Simulation summary

Task: estimate the RPBE ΔSCF on r²SCAN+rVV10 geometries result for an N atom (bonded to 2 C and Ta; one of 2 alike) of intact adsorbed Ta(NMe2)5 on adsorbate-free Rh (111) facet (adsorbed at a surface density of 1.01 × 10¹⁴ per cm²) (remark: its lab check passed, but had no case like this; at best metastable, as a reacted form is lower; the hole is probably overscreened in this small cell; a charge-transfer final state, so the main line may lie higher).
Answer: core-level N 1s binding energy (from the Fermi level, calibrated to one measured line) 397.85 eV

Task: estimate the r²SCAN+rVV10 result for zinc blende Ga0.75Sc0.25N with Al on 33.3% of the cation sites (stress-free, one quasi-random Ga20Al16Sc12N48 cell).
Answer: volume per cation site 23.41 Å³

Task: estimate the rev-vdW-DF2 result for Co(iPr-amd)2 adsorbed on Si-terminated CoSi2(111) precovered with 16.1 Si per nm² (1.49 nm² cell, iPr-amd: N,N'-diisopropylacetamidinate) (remark: this method missed its lab check on clean surfaces; it binds differently on the clean surface).
Answer: change in adsorption energy from the clean surface (positive if weaker) 1.04 eV

Q: What does harmonic transition-state theory on RPBE//rev-vdW-DF2 give for SiCl2I(a) → SiCl2(a) + I(a) on the Si-terminated (111) face of TiSi2, Strukturbericht C54?
A: The log10 of the forward rate constant in s⁻¹ (200 °C) is 12.0, the log10 of the forward rate constant in s⁻¹ (300 °C) is 12.1, the log10 of the forward rate constant in s⁻¹ (400 °C) is 12.2 and the log10 of the backward rate constant in s⁻¹ (300 °C, per site at unit coverages) is 10.4.